Simulation summary

At the HSE06 on r²SCAN geometries level, In2O3 (Ia-3) with Hf on 3.12% of the In sites (9.5×10²⁰ cm⁻³) (periodic array of neutral dopants, site beside 6 O, at the undoped r2SCAN lattice, site symmetry 2, no spin-orbit coupling) (remark: this method missed its lab check; another form is close in energy, and other methods may prefer it) shows a rise of the absorption edge (undoped host with as many electrons in rigid bands) of 1.213 eV, an optical effective mass (undoped host with as many electrons in rigid bands) of 0.375 m_e and a unscreened plasma energy (undoped host with as many electrons in rigid bands) of 1.87 eV.
At the LAK on r²SCAN geometries level, F-43m InP containing 3.1×10²⁰ cm⁻³ of Si_In defects (1.56% of In sites) (periodic array of neutral dopants, at the undoped r2SCAN+rVV10 lattice, no spin-orbit coupling) (remark: the same calculation in HSE06 missed its lab check) shows a rise of the absorption edge (undoped host with as many electrons in rigid bands) of 0.810 eV, an optical effective mass (undoped host with as many electrons in rigid bands) of 0.280 m_e and a unscreened plasma energy (undoped host with as many electrons in rigid bands) of 1.23 eV.
At the LAK on r²SCAN geometries level, F-43m InAs containing 2.8×10²⁰ cm⁻³ of S_As defects (1.56% of As sites) (periodic array of neutral dopants, at the undoped r2SCAN+rVV10 lattice, no spin-orbit coupling) (remark: the same calculation in HSE06 missed its lab check; the sampled k-points may miss some valleys) shows a rise of the absorption edge (undoped host with as many electrons in jellium) of 1.149 eV, an optical effective mass (undoped host with as many electrons in jellium) of 0.242 m_e and a unscreened plasma energy (undoped host with as many electrons in jellium) of 1.26 eV.
At the TASK on r²SCAN geometries level, F-43m GaAs containing 3.4×10²⁰ cm⁻³ of Ge_As defects (1.56% of As sites) (periodic array of neutral dopants, at the undoped r2SCAN lattice, no spin-orbit coupling) (remark: the same calculation in HSE06 missed its lab check) shows a rise of the absorption edge of 0.226 eV, an optical effective mass of the holes of 0.399 m_e and a unscreened plasma energy of 1.09 eV.
According to HSE06 on r²SCAN geometries, InGaZnO4:Si (R3m, 25% substitution on the Ga site, [Si] = 3.1×10²¹ cm⁻³) (crystal with Ga and Zn in separate layers, periodic array of neutral dopants, at the undoped r2SCAN lattice, no spin-orbit coupling) (remark: this method missed its lab check) has a rise of the absorption edge (undoped host with as many electrons in rigid bands) of 2.012 eV, an optical effective mass (undoped host with as many electrons in rigid bands) of 0.637 m_e and a unscreened plasma energy (undoped host with as many electrons in rigid bands) of 2.58 eV.
According to LAK on r²SCAN geometries, 1.56 at.% Te-substituted Ge (Fd-3m, impurity density 6.8×10²⁰ cm⁻³) (periodic array of neutral dopants, at the undoped r2SCAN lattice, no spin-orbit coupling, conduction band edge taken at L) (remark: the same calculation in HSE06 missed its lab check) has a rise of the absorption edge (undoped host with as many electrons in rigid bands) of 0.486 eV, an optical effective mass (undoped host with as many electrons in rigid bands) of 0.215 m_e and a unscreened plasma energy (undoped host with as many electrons in rigid bands) of 2.96 eV.
At the LAK on r²SCAN geometries level, β-Ga2O3 (space group C2/m) doped with 1.6×10²¹ cm⁻³ Br (2.78% substitution on the O sublattice) (periodic array of neutral dopants, site beside 3 Ga (1 of them tetrahedral), at the undoped r2SCAN lattice, no spin-orbit coupling) (remark: the same calculation in HSE06 missed its lab check; forms that distort the whole host were lower) shows a rise of the absorption edge (undoped host with as many electrons in rigid bands) of 1.350 eV, an optical effective mass (undoped host with as many electrons in rigid bands) of 0.483 m_e and a unscreened plasma energy (undoped host with as many electrons in rigid bands) of 2.13 eV.